Calculated properties

r2SCAN+rVV10 run on bare InN(10-10), reaction Zn (adatom) + In (top layer) → Zn (top layer) + In (adatom) (an adatom's exchange into the top layer), in-plane supercell area 1.61 nm² (remark: not checked against measurements) finished: reaction energy ΔE = -0.67 eV
RPBE//rev-vdW-DF2 run on BHCl2(ads) → BHCl(ads) + Cl(ads) on the Mo(110) surface (remark: not checked against measurements) finished: reaction energy with each species adsorbed separately = -0.92 eV
r2SCAN+rVV10 run on bare Ru(0001) surface, reaction Ru(EtCp)2 → C14H17Ru* + H* (by C-H scission; Ru(EtCp)2 = bis(ethylcyclopentadienyl)ruthenium) at a full inhibitor layer of (dimethylamino)trimethylsilane (bound by SiMe3(NMe2) → SiC5H14N* + ½ H2; 1.9 per nm²), in-plane cell area 1.57 nm² (remark: not checked against measurements; the inhibitors move aside, over an unknown barrier) finished: final-state energy with products adsorbed, relative to reactants at infinite separation = -0.47 eV
optB88-vdW//r2SCAN+rVV10 run on amorphous Si3N4 film surface with NH2 and NH site densities of 4.3 and 4.3 nm⁻², respectively, reaction N-H* + MoCl5 → N-MoCl4* + HCl at a full inhibitor layer of benzoic acid (bound by PhCOOH + NH2* → C7H5O2* + NH3; 4.3 per nm²), in-plane cell area 1.16 nm² (remark: not checked against measurements; its edge-sharing tetrahedra may be unusually reactive; one patch of a glass that a learned potential made; the slab has a lower form) finished: reaction energy between isolated reactants and isolated products = 1.79 eV